DFT results

formula, space group, system, method, remark, result
V9Cu, Cmmm, -, HSE06 hybrid DFT, -, density of electronic states g(E) within roughly 0.2 eV on either side of the Fermi level 0.939 states/eV per atom
YbHg2, P6/mmm, "(10-11) facet, slab thickness = 10.6 Å", DFT (PBEsol), doubtful, density of electronic states g(E) within roughly 0.2 eV on either side of the Fermi level 1.369 states/eV per atom
Ti3Sn, Cmcm, "(010) surface, 5.2 Å film", DFT (PBEsol), -, density of electronic states g(E) within roughly 0.2 eV on either side of the Fermi level 1.844 states/eV per atom
Sc2RuIn, P4/mmm, "(110) facet, slab thickness = 4.6 Å", v2-sregTM, -, density of electronic states g(E) within roughly 0.2 eV on either side of the Fermi level 0.652 states/eV per atom
TaPd6Cu5, -, "(010) film, about 12 Å thick ({110} on the underlying tetragonal axes), with Au for the outermost Cu", r2SCAN meta-GGA, -, density of electronic states g(E) within roughly 0.2 eV on either side of the Fermi level 0.324 states/eV per atom
Ti2CoNi2Si4, P3m1, "(11-20) surface, 3.8 Å film", HSE06 hybrid DFT, -, density of electronic states g(E) within roughly 0.2 eV on either side of the Fermi level 0.415 states/eV per atom
CaCu2Zn2, I4/mmm, "(100) facet, slab thickness = 8.2 Å", r2SCAN meta-GGA, -, density of electronic states g(E) within roughly 0.2 eV on either side of the Fermi level 0.424 states/eV per atom
MgGa3, Pm-3m, "(111) facet, slab thickness = 7.2 Å", HSE06 hybrid DFT, "doubtful: the k-mesh, or the interpolation on it, may be too coarse", density of electronic states g(E) within roughly 0.2 eV on either side of the Fermi level 0.429 states/eV per atom
CaZnGe, P-6m2, -, DFT-LDA, -, density of electronic states g(E) within roughly 0.2 eV on either side of the Fermi level 0.262 states/eV per atom
Mg2Ni3In, P63/mmc, "(11-20) surface, 7.6 Å film", HSE12s, -, density of electronic states g(E) within roughly 0.2 eV on either side of the Fermi level 0.343 states/eV per atom
ZrRhAu, I4mm, "(100) facet, slab thickness = 8.5 Å", WC, -, density of electronic states g(E) within roughly 0.2 eV on either side of the Fermi level 0.625 states/eV per atom
MgPd5Ag4, P4/mmm, "(110) facet, slab thickness = 8.9 Å", DFT (PBEsol), -, density of electronic states g(E) within roughly 0.2 eV on either side of the Fermi level 0.426 states/eV per atom
SrCa2Pd2, P4/mbm, -, r2SCAN+SOC, doubtful, density of electronic states g(E) within roughly 0.2 eV on either side of the Fermi level 0.294 states/eV per atom
CaPtAs, P-6m2, "(11-20) facet, slab thickness = 4.2 Å", HSE06 hybrid DFT, -, density of electronic states g(E) within roughly 0.2 eV on either side of the Fermi level 0.444 states/eV per atom
ZrRuRhGa, F-43m, "(110) facet, slab thickness = 6.6 Å", r2SCAN+SOC, -, density of electronic states g(E) within roughly 0.2 eV on either side of the Fermi level 0.612 states/eV per atom
Sc4IrCo2, R-3m, "(10-11) facet, slab thickness = 11.2 Å", r2SCAN meta-GGA, -, density of electronic states g(E) within roughly 0.2 eV on either side of the Fermi level 0.744 states/eV per atom
CrPdP, P-62m, -, DFT (PBEsol), -, density of electronic states g(E) within roughly 0.2 eV on either side of the Fermi level 0.402 states/eV per atom; spin polarization ratio near the Fermi energy 54.40 %; maximum spin magnetic moment on a single atom 2.926 Bohr magnetons
Ag3In2Sn2, C2/m, "(110) facet, slab thickness = 9.0 Å", DFT (PBEsol), -, density of electronic states g(E) within roughly 0.2 eV on either side of the Fermi level 0.380 states/eV per atom
Ca2AuGa, Fm-3m, -, rMS-RPBEl, -, density of electronic states g(E) within roughly 0.2 eV on either side of the Fermi level 0.548 states/eV per atom; average electron speed at the Fermi level 8.211 10⁵ m/s
LiTl2TiCl6, P-3m1, "(10-10) surface, 11.9 Å film", DFT (PBEsol), -, density of electronic states g(E) within roughly 0.2 eV on either side of the Fermi level 0.611 states/eV per atom; spin polarization ratio near the Fermi energy 99.99 %; maximum spin magnetic moment on a single atom 0.801 Bohr magnetons
MgIn2As2, -, "(10-10) surface slab, ca. 10 Å thick, in the ordered crystal's own setting, outermost In sites occupied by Tl", DFT (PBEsol), -, density of electronic states g(E) within roughly 0.2 eV on either side of the Fermi level 0.618 states/eV per atom
Mg3Y3RhPd2, P-62m, -, HSE06 hybrid DFT, -, density of electronic states g(E) within roughly 0.2 eV on either side of the Fermi level 0.580 states/eV per atom
Pt2Cu, Cmcm, "(100) facet, slab thickness = 7.5 Å", HSE06 hybrid DFT, -, density of electronic states g(E) within roughly 0.2 eV on either side of the Fermi level 0.577 states/eV per atom
Ti8ZnSb2, C2/m, "(100) facet, slab thickness = 13.5 Å", DFT (PBEsol), -, density of electronic states g(E) within roughly 0.2 eV on either side of the Fermi level 1.306 states/eV per atom